Calculated properties

compound & space group & functional & remark & result \\
\hline
Rh2InGe3 & Fmm2 & LAK & doubtful: it includes the strain energy of another functional's geometry & enthalpy of formation -0.18 eV/atom \\
Rb5PI2 & P4/mmm & DFT (PBE) & doubtful: it includes the strain energy of another functional's geometry & enthalpy of formation -0.72 eV/atom \\
CuSeO4 & Cmcm & HSE06 hybrid DFT & - & magnetic moment per atom 0.17 μB per atom \\
WMoGeSi3 & Amm2 & r2SCAN meta-GGA & doubtful & N(E) within ~0.2 eV of E_F 0.083 states/eV per atom \\